DFT results

Compound & Space group & System & Theory & Remark & Effective defect formation energy in the stoichiometric compound at 300 °C [eV] \\
\hline
Pt2Al3 & P-3m1 & native Pt interstitial & r²SCAN & not checked against measurements & 1.48 \\